β-gallia (#12), carbon substitutional on oxygen paired with a nitrogen substitutional on oxygen, charge 0, spin 1/2, on the O site with 3 Ga at a mean 1.87 Å and the O site with 3 Ga at a mean 1.87 Å, about Cs symmetry, nucleus: Ga with 5 O at 1.95 to 2.21 Å and 1 C at 2.01 Å, 2.01 Å from the atom with the most spin
functional: HSE06
remark: this charge is never the stable one
⁶⁹Ga nuclear quadrupole coupling eQV_zz/h: -43.0 MHz
η: 0.46
Voronoi spin population of the atom: -0.003 electrons
s contribution to the site's PAW-sphere spin magnetisation: -0.007 electrons
p-orbital spin population in the atom's PAW sphere: -0.005 electrons
d-orbital spin population in the atom's PAW sphere: 0.003 electrons

Mo-doped Σ7 (0001) twist grain boundary of hcp Ru, taking the place of ruthenium atoms, 2.26 solute atoms per square nanometre
functional: LAK + Landauer transport
remark: the same calculation in r2SCAN missed its lab check on pure metals' clean boundaries; may not be converged
solute-induced increase in specific grain boundary resistance: 0.044 fΩ m²
specific resistance (resistance × area): 0.677 fΩ m²
mean probability of electron backscattering at the interface: 53.4 %
Landauer conductance per unit area: 0.7888 ×10¹⁵ S/m²

monoclinic hafnium dioxide, nitrogen at an interstitial site paired with nitrogen at an interstitial site, charge -1, Ci symmetry, atom: the other of the defect's two N, with 1 N and 3 Hf as neighbours
functional: r2SCAN
on-site force constant along the stiffest axis (all other atoms fixed): 110.0 eV/Å²
on-site IFC (intermediate axis, other atoms fixed): 16.4 eV/Å²
self-force constant along the softest principal axis with the rest of the lattice frozen: 7.80 eV/Å²

m-zirconium oxide, aluminum substitutional on zirconium paired with a carbon substitutional on oxygen, charge +3, at a 3-fold site of O, C1 symmetry, local vibrational mode: the 3rd highest of 3
functional: RPBE at r2SCAN's lattice
remark: its lab check passed, but had no case like this; may lie within the host's longitudinal optical band
harmonic vibrational wavenumber: 806 cm⁻¹

the reaction CH2C(O)CHCC* → CCCHCO* + CH2* on Co(0001)
functional: rev-vdW-DF2
remark: not checked against measurements
reaction energy with each species adsorbed separately: 0.35 eV

Ge-H scission by OH⁻ (aq., Ge(SiH<sub>3</sub>)<sub>2</sub>F-H cluster for SiGe), 3 additional explicit water molecules, 1 M etchant, associative mechanism
functional: r2SCAN-D4/SMD//B3LYP-D4
remark: this method missed its lab check; ωB97M-V's barriers for Ge and SiGe are far above those from measured etch rates
Gibbs energy of activation at 25 °C taken as the largest increase from the reactants or any preceding minimum: 80.9 kJ mol⁻¹
log10 k (Eyring, per bond, k in s⁻¹, 25 °C, 1 M etchant): -1.4

gas-phase dissociative ionization e⁻ + Te(tBu)F → TeF⁺ + tBu + 2 e⁻
functional: B2GP-PLYP-D3(BJ)//ωB97X-D3(BJ)
remark: not checked against measurements
reaction threshold energy from thermochemistry at 0 K: 11.23 eV

a-InGaZnO (In:Ga:Zn = 4:1:1), Ga atom (bonded to 5 O; 3.16 Å from the defect) at interstitial H (charge -1; as H on metal; nearest metals Zn at 1.6 Å, In at 1.8 Å, In at 3.0 Å, Ga at 3.2 Å and In at 3.2 Å)
functional: r2SCAN
remark: not checked against measurements; a learned potential made the glass; usually not the lowest form at this charge; without the cell's charged background, about 0.2 eV higher per unit of positive charge; with the core hole its sign may differ
Ga 1s binding energy shift without final-state effects, relative to the Ga average in the defect-free film: 0.17 eV
initial-state chemical shift of the Ga 1s XPS binding energy from the same atom's defect-free value: -0.02 eV